First-principles data

MgZrZnAl [Pmmm] by DFT-r2SCAN => average Bader charge of Mg 1.49 e, average Bader charge of Zr 0.81 e, average Bader charge of Zn -1.26 e, average Bader charge of Al -1.04 e
orthorhombic ordered Ba0.5Ca0.5ZrO3 [Imm2, orthorhombic] by DFT-r2SCAN => average Bader charge of Ba 1.55 e, average Bader charge of Ca 1.62 e, average Bader charge of Zr 2.64 e, average Bader charge of O -1.41 e
triclinic Rb3Ag2HP4O14 [P-1, triclinic] by DFT-r2SCAN => average Bader charge of Rb 0.90 e, average Bader charge of Ag 1.11 e, average Bader charge of H 0.67 e, average Bader charge of P 3.85 e, average Bader charge of O -1.50 e
tetragonal Ba2HfS4 [I4/mmm, tetragonal] by r2SCAN+rVV10 => average Bader charge of Ba 1.52 e, average Bader charge of Hf 2.24 e, average Bader charge of S -1.32 e
tetragonal La2NbPt3Si4 [P-4m2, tetragonal] by DFT-r2SCAN => average Bader charge of La 1.60 e, average Bader charge of Nb 0.94 e, average Bader charge of Pt -1.77 e, average Bader charge of Si 0.30 e
monoclinic AuIn5 [C2/m, monoclinic] by DFT-r2SCAN => average Bader charge of Au -0.88 e, average Bader charge of In 0.18 e
orthorhombic Y2B3C2 [Cmmm, orthorhombic] by DFT-r2SCAN => average Bader charge of Y 1.75 e, average Bader charge of B 0.64 e, average Bader charge of C -2.70 e
orthorhombic CaLaIr2Al [Imm2, orthorhombic] by DFT-r2SCAN => average Bader charge of Ca 1.36 e, average Bader charge of La 1.38 e, average Bader charge of Ir -2.17 e, average Bader charge of Al 1.59 e
orthorhombic Ti3P2 [Pnma, orthorhombic] by DFT-r2SCAN => average Bader charge of Ti 1.24 e, average Bader charge of P -1.85 e
monoclinic TlCeP2S6 [P2_1/c, monoclinic] by DFT-r2SCAN => average Bader charge of Tl 0.69 e, average Bader charge of Ce 1.95 e, average Bader charge of P 1.39 e, average Bader charge of S -0.90 e
tetragonal Ca2In9Sn [P4/mmm, tetragonal] by DFT-r2SCAN => average Bader charge of Ca 1.31 e, average Bader charge of In -0.28 e, average Bader charge of Sn -0.13 e
orthorhombic Sc4ON [Imma, orthorhombic] by DFT-r2SCAN => average Bader charge of O -1.61 e, average Bader charge of N -2.15 e